Computed values

Compound; System; Method; Remark; Eth (thermochemical, 0 K) [eV]
formation of the CO⁺/W(C2H4)(CO)3⁻ ion pair in electron collisions with free W(C2H4)(CO)4 molecules; -; B2GP-PLYP-D3(BJ)//ωB97X-D3(BJ); not checked against measurements; 14.13
the gas-phase dissociative electron attachment e⁻ + AsS2 → AsS⁻ + S; -; CCSD(T)//ωB97X-D3(BJ); not checked against measurements; 0.93
GeH2 + H⁻ channel of DEA to gaseous GeH3; -; B2GP-PLYP-D3(BJ)//ωB97X-D3(BJ); not checked against measurements; 1.90
the gas-phase dissociative ionization e⁻ + CHF2Cl → CHFCl + F⁺ + 2 e⁻; -; CCSD(T)//ωB97X-D3(BJ); -; 22.37
O⁻ formation from gaseous MoO2H2 by electron-induced ion-pair dissociation, leaving Mo(O)H2⁺; -; B2GP-PLYP-D3(BJ)//ωB97X-D3(BJ); not checked against measurements; 13.59
the gas-phase dissociative ionization e⁻ + NbF → Nb⁺ + F + 2 e⁻; -; CCSD(T)//ωB97X-D3(BJ); "not checked against measurements; an atom's spin-orbit lowering may be too small"; 12.66
the gas-phase dissociative ionization e⁻ + PH2(NH2) → PH(NH2) + H⁺ + 2 e⁻; -; B2GP-PLYP-D3(BJ)//ωB97X-D3(BJ); "not checked against measurements; a structure keeps a stray imaginary mode"; 16.66
gas-phase ion-pair formation e⁻ + HfPhCl3 → HfPhCl2⁺ (rearranged) + Cl⁻ + e⁻; -; ωB97M-V//ωB97X-D3(BJ); not checked against measurements; 8.44
the gas-phase ion-pair formation e⁻ + BeBr2 → BeBr⁺ + Br⁻ + e⁻; -; PBE0-D3(BJ)//ωB97X-D3(BJ); not checked against measurements; 10.09
gas-phase ion-pair dissociation e⁻ + Hf(CF3)Cl3 → Hf(CF3)Cl2⁺ (rearranged) + Cl⁻ + e⁻; -; r2SCAN-D4//ωB97X-D3(BJ); not checked against measurements; 7.54
the gas-phase dissociative ionization e⁻ + FeF2(CO)2 → FeF2(CO)⁺ + CO + 2 e⁻; -; PBE0-D3(BJ)//ωB97X-D3(BJ); not checked against measurements; 10.32
MoOBr2 + Br⁺ + 2e⁻ channel in the electron ionization of gas-phase MoOBr3; -; CCSD(T)//ωB97X-D3(BJ); "not checked against measurements; some of this molecule's thresholds have a large triples correction"; 14.39
gas-phase dissociative electron attachment e⁻ + MgH(OiPr) → MgH⁻ + OiPr; -; CCSD(T)//ωB97X-D3(BJ); not checked against measurements; 3.50
F⁻ formation from gaseous MoO2F by electron-induced ion-pair dissociation, leaving MoO2⁺; -; B2GP-PLYP-D3(BJ)//ωB97X-D3(BJ); "not checked against measurements; spin-contaminated"; 11.13
the gas-phase dissociative electron attachment e⁻ + CH3CF2CH3 → CH3CFCH3 + F⁻; parent molecule: 2,2-difluoropropane; CCSD(T)//ωB97X-D3(BJ); not checked against measurements; 1.88
Co⁺ + Cl + 2e⁻ channel of gas-phase CoCl electron ionization; -; B2GP-PLYP-D3(BJ)//ωB97X-D3(BJ); "not checked against measurements; the double hybrid and the other functionals disagree; spin-contaminated; an electronic state is unsure"; 10.66